At the r²SCAN+rVV10 level, orthorhombic FeVTe$_{4}$ (Pmn2$_{1}$, no. 31) shows a computed band-gap energy (incl. SOC) of 0.00 eV.